DFT results

[MACE-MPA-0+D3(BJ) (machine-learned potential)] MnZnPCl in R3m (remark: not the ground state): cell volume per atom = 22.0 Å3/atom